First-principles data

* Cr<sub>5</sub>Mn<sub>2</sub>SbO<sub>12</sub> [P-3m1, no. 164]: r²SCAN+U formation energy per atom -2.2 eV atom⁻¹
* Gd3InS6 [Pnnm]: r²SCAN formation energy per atom -2.0 eV atom⁻¹
* GaCo<sub>3</sub>Sc<sub>2</sub> [P-3m1, no. 164]: r²SCAN formation energy per atom -0.3 eV atom⁻¹
* Ti<sub>3</sub>O [P6<sub>2</sub>22, no. 180]: r²SCAN formation energy per atom -1.5 eV atom⁻¹